bare Mo(110), reaction BuNH2 → C4H10N* + H* (by C-H scission; BuNH2 = butylamine), 1.12 nm² cell by optB88-vdW//r2SCAN+rVV10 (remark: not checked against measurements) -> reaction energy with the products still adsorbed, referenced to the separated reactants -1.80 eV
CH3N* dissociation to CH3* and N* on β-Mo2N(001) (Mo/N termination) by RPBE//rev-vdW-DF2 (remark: not checked against measurements) -> energy change of the surface reaction, each species adsorbed on its own -0.20 eV
SiH3Br* dissociation to SiH2Br* + H* over the hexagonal MoSi2(10-11) surface with Si termination by rev-vdW-DF2 (remark: not checked against measurements) -> energy change of the surface reaction, each species adsorbed on its own -0.85 eV
reaction SiClN(CH3)2(a) → SiN(CH3)2(a) + Cl(a) on PtSi(011), Si termination, b < a < c axis convention by r2SCAN+rVV10//rev-vdW-DF2 (remark: not checked against measurements) -> energy change of the surface reaction, each species adsorbed on its own -0.14 eV
clean Ru(0001) surface, reaction MoO2Cl2 → MoO2Cl2* (between the inhibitors) at a full inhibitor layer of ethanol (bound by EtOH → C2H5O* + ½ H2; 5.7 per nm²), less one molecule per cell,, 1.57 nm² of surface per supercell by rev-vdW-DF2//r2SCAN+rVV10 (remark: not checked against measurements; the inhibitors move aside, over an unknown barrier) -> reaction energy with the products still adsorbed, referenced to the separated reactants -1.93 eV
the reaction CCHC* → CCC* + H* on Al-terminated Al3Ta(110) by optB88-vdW//rev-vdW-DF2 (remark: not checked against measurements) -> energy change of the surface reaction, each species adsorbed on its own 0.04 eV
reaction Zn(iPr-amd)* → Zn* + iPr-amd* on Cu(111), iPr-amd: N,N'-diisopropylacetamidinate by rev-vdW-DF2 (remark: this method puts whole depositions too far uphill) -> energy change of the surface reaction, each species adsorbed on its own 0.37 eV
*Rh(CH2CHCHCH2) + *O → *Rh(CH2CHCCH2) + *OH on Rh(111) by RPBE//rev-vdW-DF2 (remark: this method puts whole depositions too far uphill) -> energy change of the surface reaction, each species adsorbed on its own 0.53 eV
the reaction AlClI2* → AlI2* + Cl* on Al-terminated γ-TiAl(110) by RPBE//rev-vdW-DF2 (remark: this method puts whole depositions too far uphill) -> energy change of the surface reaction, each species adsorbed on its own 0.03 eV
OH-terminated 4H-SiC(0001) (one OH per surface Si atom), reaction O-H* + MoF6 → O-MoF5* + HF, 0.98 nm² of surface per supercell by optB88-vdW//r2SCAN+rVV10 (remark: not checked against measurements; on the hexagonally stacked one of this polytype's two terraces) -> reaction energy with the products still adsorbed, referenced to the separated reactants -0.44 eV, energy of the separated products relative to the separated reactants -0.01 eV, E_des of the gaseous product 0.42 eV
amorphous MoO3 with 4.1 OH per nm² (a model of molybdenum's native oxide), reaction O-H* + butanal → O-(butanal·H)*, 1.46 nm² cell by HSE06-D3(BJ)//r2SCAN+rVV10 (remark: not checked against measurements; one patch of a glass that a learned potential made) -> ΔEr for forming the adsorbed products from the non-interacting reactants, with the surface annealed -1.18 eV
AlH3F(ads) → AlH3(ads) + F(ads) on Al-terminated Al3Ti(110) by RPBE//rev-vdW-DF2 (remark: this method puts whole depositions too far uphill) -> energy change of the surface reaction, each species adsorbed on its own 0.15 eV